DFT results

We ran r²SCAN+rVV10 on a free-standing (112) film of 8 cation layers cut from tetragonal (P42/nmc) ZrO2 (indexed on a 3.6 × 3.6 × 5.2 Å cell, with 3 HF taken up on each face per 37 Å² cell) (remark: not checked against measurements; it may have no barrier to the lower form; only metastable) and found that its change from the bulk in the spacing between cation layers 1 and 2 (counted from the surface, mean of both faces) is -5.0 %, its change from the bulk in the spacing between cation layers 2 and 3 (counted from the surface, mean of both faces) is 6.0 %, its change from the bulk in the spacing between cation layers 3 and 4 (counted from the surface, mean of both faces) is -1.9 % and its change from the bulk in the spacing between cation layers 4 and 5 (counted from the surface, mean of both faces) is 2.5 %.
When a freestanding HfO2 membrane with (100) faces and 6 cation layers, derived from the monoclinic P21/c polymorph (O-to-N exchange at 3:2, 1× per face per 27 Å² cell) is calculated with r²SCAN+rVV10 (remark: not checked against measurements), the change from the bulk in the spacing between cation layers 1 and 2 (counted from the face with the higher vacuum level) is -9.3 %, the change from the bulk in the spacing between cation layers 2 and 3 (counted from the face with the higher vacuum level) is -0.6 %, the change from the bulk in the spacing between cation layers 3 and 4 (counted from the face with the higher vacuum level) is -0.2 %, the change from the bulk in the spacing between cation layers 4 and 5 (counted from the face with the higher vacuum level) is 0.2 % and the change from the bulk in the spacing between cation layers 5 and 6 (counted from the face with the higher vacuum level) is -8.5 %.
We ran r²SCAN+rVV10 on a free-standing (001) film of 2 cation layers cut from polar orthorhombic (Pca21) Hf0.5Zr0.5O2 (polar axis c, Hf and Zr in alternate planes, with 2 H2O taken up on each face per 26 Å² cell) (remark: not checked against measurements; it may have no barrier to the lower form; only metastable) and found that its change from the bulk in the spacing between cation layers 1 and 2 (counted from the polarization's positive face) is 2.9 %.